First-principles data

With DFT-PBE, we obtain for P substituting for S in stannite Cu2CdSnS4 in I-42m (1 in 16) an energy of substitution of 1.1 eV. Calculations on the Li_Cu defect in Al4CuPt3 in R3 (1 out of 4) with DFT-PBEsol yield an energy of substitution of -0.3 eV.